amorphous indium-gallium oxide (1:5 In:Ga), Ga atom (bonded to 5 O at 1.84 to 2.09 Å), defect-free, quenched sample 4; DFT (r2SCAN) (remark: such values missed their lab check; a learned potential made the glass); C_Q(⁷¹Ga): 12.3 MHz; quadrupolar asymmetry: 0.55
amorphous gallium-zinc oxide (1:2 Ga:Zn), Ga atom (bonded to 4 O; 3.19 Å from the defect) at interstitial H (charge +1; as a hydroxyl; nearest metals Zn at 2.4 Å, Zn at 2.4 Å, Zn at 2.4 Å, Ga at 2.6 Å and Zn at 2.8 Å); LAK on r2SCAN geometries (remark: such values missed their lab check; a learned potential made the glass; includes a lasting rearrangement of the glass); C_Q(⁷¹Ga): -19.0 MHz
amorphous indium-gallium oxide (1:2 In:Ga), Ga atom (bonded to 4 O; 3.08 Å from the defect) at interstitial H (charge +1; as a hydroxyl; nearest metals Ga at 2.4 Å, In at 2.6 Å, In at 2.7 Å, In at 3.0 Å and Ga at 3.1 Å); HSE06 on r2SCAN geometries (remark: such values missed their lab check; a learned potential made the glass); C_Q(⁷¹Ga): 11.7 MHz
a-In–Ga–Zn–O with cation ratio In:Ga:Zn = 2:3:1, Ga atom (neighbours O at 1.84, 1.88 and 1.88 Å; H at 1.54 Å; nearest metal Ga at 2.96 Å; 1.54 Å from the defect) at an O vacancy holding one H (charge -1; as H on metal; the missing O was bonded to 1 In and 2 Ga; nearest metals Ga at 1.7 Å, In at 1.8 Å, Ga at 2.1 Å, Ga at 3.0 Å and Ga at 3.5 Å); HSE06 on r2SCAN geometries (remark: such values missed their lab check; a learned potential made the glass; the structure isn't a minimum in HSE06; metals trap two of the electrons, and in HSE06 such forms are almost never as stable as charge +1; includes a lasting rearrangement of the glass); C_Q(⁷¹Ga): 25.0 MHz; quadrupolar asymmetry: 0.70